Computed values

Calculations on Na replacing Cd in cesium rubidium cadmium antimonide (CsRbCd2Sb2) (P4mm) (substitution level 1/8) with HSE06 hybrid DFT (remark: doubtful: it includes the strain energy of another functional's geometry) yield a substitution energy of 0.02 eV.

Calculations on Pb replacing In (6-fold site) in intermetallic Pd2In3 (P-3m1) (substitution level 1/18) with DFT (PBEsol) yield a substitution energy of 0.85 eV.

With r2SCAN meta-GGA, we obtain for Bi substituting for Ta in L12 TaCo3 (Pm-3m) (1 in 8) a substitution energy of 3.28 eV.

With HSE06+D3(BJ), we obtain for Bi replacing Se (site 2 of 2) in niobium selenide (NbSe2) (P63/mmc) (substitution level 1/32) (remark: doubtful: the cells may differ in a second way, such as a distortion that only some of them made, so their differences needn't come from the stated change) a substitution energy of 1.83 eV.